First-principles data

Compound, Case, Method, Remark, Binding energy (positive if bound) relative to a free H atom (charge -1 before and after) [eV]
vacant O site with H introduced at the defect near the boundary between Al2O3 and (001)-oriented Ge, "0.4 Å from the upper (001) face of Ge, interface 1, into amorphous Al2O3", r2SCAN, one site in one model; includes a wider rearrangement of the stack; the carrier is trapped on other atoms nearby; its rebonding leaves an atom further out short of a bond; not checked against measurements, 3.25